Simulation summary

[RPA@r2SCAN] tetragonal Ti₂NiPd₅ (I4/mmm, No. 139): formation energy = -0.6 eV per atom